Calculated properties

crystal  symmetry  case  functional  result
monoclinic Y₄Co₂InGa₃  Cm  under uniaxial strain of -1.5% in the [010] direction  DFT-r2SCAN  density of states within about 0.2 eV of the Fermi energy 0.734 states/eV per atom
orthorhombic SiCP₂  Pmn2₁  -  rev-vdW-DF2  density of states within about 0.2 eV of the Fermi energy 0.093 states/eV per atom
Zn3SiO  Imma  -  DFT (LDA)  density of states within about 0.2 eV of the Fermi energy 0.176 states/eV per atom
rhombohedral GaAl₄N₂Sb₃  R3m  -  DFT (LDA)  density of states within about 0.2 eV of the Fermi energy 0.179 states/eV per atom
rhombohedral Ta₂WB₆  R3̄m  under uniaxial strain of +2% in the [112̄0] direction  DFT-r2SCAN  density of states within about 0.2 eV of the Fermi energy 0.364 states/eV per atom; strain energy Es 5.364 meV atom⁻¹; uniaxial stress (tension positive) 9.145 GPa
orthorhombic VMo₄Sn  Cmmm  under 1.5 GPa  DFT-PBEsol  density of states within about 0.2 eV of the Fermi energy 1.002 states/eV per atom
NbW6Al  R-3m  -  MS1  density of states within about 0.2 eV of the Fermi energy 0.607 states/eV per atom
NiAs-type NbS  P6₃/mmc  under 5 GPa  DFT (LDA)  density of states within about 0.2 eV of the Fermi energy 0.623 states/eV per atom; average Fermi velocity 5.405 10⁵ m/s